{"formula": "ordered TiIn₀.₅Ga₀.₅", "sg": "P4/mmm", "xc": "TPSS", "formation energy per atom [eV atom⁻¹]": -0.38}
{"formula": "MnNi7", "sg": "I4/mmm", "xc": "PET-OMat-S (machine-learned potential)", "remark": "without LO-TO splitting", "highest optical phonon frequency at Γ [cm-1]": 286}